* (2×1)-reconstructed Ge(100) surface with each dimer atom capped by a single H, etch step (*Ge)2(*GeH)Ge(CH3) + HF(g) → (*Ge)2GeF(CH3) + *GeH2 (HF breaking the Ge-Ge dimer bond), periodic slab with a lateral area of 1.28 nm²: transition-state theory on HSE06-D3(BJ)//r2SCAN+rVV10 (remark: r2SCAN+rVV10 missed its lab check on barriers) log base 10 of the number of barrier crossings per second per open site from the gas at 25 °C and 1 Torr -18.5, log base 10 of the number of barrier crossings per second per open site from the gas at 250 °C and 1 Torr -9.3, log base 10 of the number of barrier crossings per second per open site from the gas at 600 °C and 1 Torr -4.2, base-10 logarithm of the first-order rate constant in s⁻¹ for reaction of the adsorbed reactant at 25 °C -12.0